Simulation summary

Q: What does PBE0@PBE give for O-site N (N_O) (next to 3 Ga) in GaAlO3 (Cm) (8.33% N)?
A: The calculated electronic gap between occupied and empty levels is 3.542 eV, the net spin magnetisation per cell is 1 μ_B and the maximum local spin moment is 0.293 μ_B.

Q: What does HSE06 hybrid DFT give for ReNCl4 (rhenium nitride tetrachloride) (I4)?
A: The calculated electronic gap between occupied and empty levels is 1.803 eV.

Q: What does PBE+D3 give for Sb at a substitutional site (Sb_Se) in trigonal elemental selenium (P3221) (3.7% Sb)?
A: The calculated electronic gap between occupied and empty levels is 0.000 eV.

Q: What does vdW-DF give for Mo-site Fe (Fe_Mo) (site 3 of 4) in ordered MoS1.25Se0.75 (P3m1) (1 in 12)?
A: The calculated electronic gap between occupied and empty levels is 0.000 eV.

Task: estimate the DFT (PBEsol) result for As-site Si (Si_As) (site 3 of 5) in ordered In0.8Al0.2As (R3m) (20% Si).
Answer: calculated electronic gap between occupied and empty levels 0.000 eV

Task: estimate the GFN1-xTB (tight binding) result for a neutral H interstitial defect (H_i) in hexagonal-diamond germanium (P63/mmc) (36-atom cell).
Answer: calculated electronic gap between occupied and empty levels 0.000 eV

Q: What does DFT (PBE) give for Zn-site Ga (Ga_Zn) in Mg2CdZnO4 (P4mm) (1 in 4)?
A: The calculated electronic gap between occupied and empty levels is 0.000 eV.

Task: estimate the r2SCANh result for In-site Pb (Pb_In) in InP (indium monophosphide) (1 in 27).
Answer: calculated electronic gap between occupied and empty levels 0.000 eV and maximum local spin moment 0.101 μ_B

Task: estimate the DFT-LDA result for Cu-site Zn (Zn_Cu) in AgCuS (copper silver sulfide) (Cmcm) (1 in 8).
Answer: calculated electronic gap between occupied and empty levels 0.000 eV

Task: estimate the PBE+D4 result for a neutral Ga-on-Te antisite defect (Ga_Te) (site 1 of 3) in ordered GaTe0.75Se0.25 (P3m1) (under +2.25% of biaxial strain in the (0001) plane, 32-atom cell) (remark: doubtful: the moment doesn't fit the electron count, so bands are partly filled on this k-mesh).
Answer: calculated electronic gap between occupied and empty levels 0.000 eV

Task: estimate the DFT (PBE) result for YSc2N3 (C2/m).
Answer: calculated electronic gap between occupied and empty levels 0.000 eV

Q: What does DFT-LDA give for a neutral As-on-P antisite defect (As_P) (site 2 of 2) in In7P2As5 (R3m) (42-atom cell)?
A: The calculated electronic gap between occupied and empty levels is 0.000 eV.

Task: estimate the DFT (PBEsol) result for Zn-site Fe (Fe_Zn) in ZnTlGaO4 (R3m) (1 in 4) (remark: doubtful: the moment doesn't fit the electron count, so bands are partly filled on this k-mesh).
Answer: calculated electronic gap between occupied and empty levels 0.000 eV

Task: estimate the PW91 result for a free-standing 2D crystal of ZrTaS4.
Answer: calculated electronic gap between occupied and empty levels 0.000 eV

Q: What does PBE+D3(BJ) give for Ga-site Ge (Ge_Ga) (next to 1 In and 3 Se) in InGa3Se2S2 (P3m1) (8.33% Ge)?
A: The calculated electronic gap between occupied and empty levels is 0.000 eV.

Task: estimate the rev-vdW-DF2 result for Zn-site Li (Li_Zn) (site 3 of 3) in Zn3In2S6 (P3m1) (1 in 9).
Answer: calculated electronic gap between occupied and empty levels 0.000 eV

Task: estimate the rev-vdW-DF2 result for Se-site P (P_Se) (next to 3 Sc) in Pb2Sc2Se5 (P-3m1) (1 in 20) (remark: doubtful: the moment doesn't fit the electron count, so bands are partly filled on this k-mesh).
Answer: calculated electronic gap between occupied and empty levels 0.000 eV

Task: estimate the WC result for a neutral N interstitial in Y2Sc3InN6 (Cm) (24-atom cell).
Answer: calculated electronic gap between occupied and empty levels 0.000 eV

Q: What does DFT (PBE) give for a neutral In vacancy defect (Vac_In) in β-indium(II) selenide (32-atom cell) (remark: doubtful: the moment doesn't fit the electron count, so bands are partly filled on this k-mesh)?
A: The calculated electronic gap between occupied and empty levels is 0.000 eV.

Task: estimate the DFT (PBEsol) result for As substituting for Se in Sn2S3Se (Imm2) (1 in 4).
Answer: calculated electronic gap between occupied and empty levels 0.000 eV

Q: What does DFT (PBE) give for N-site P (P_N) in InN (indium mononitride) (1 in 18)?
A: The calculated electronic gap between occupied and empty levels is 0.000 eV.

Task: estimate the DFT-LDA result for Se-site I (I_Se) (next to 6 Sb) in GeSb2Se4 (R3m) (6.25% I).
Answer: calculated electronic gap between occupied and empty levels 0.000 eV

Q: What does PBEsol0 give for V substituting for Ti in TiSi2O6 (C2) (1 in 4)?
A: The calculated electronic gap between occupied and empty levels is 3.625 eV, the net spin magnetisation per cell is 1 μ_B and the maximum local spin moment is 0.930 μ_B.

Q: What does DFT (PBEsol) give for P-site As (As_P) in ordered GaSb0.5P0.5 (P-4m2) (1 in 8)?
A: The calculated electronic gap between occupied and empty levels is 0.069 eV.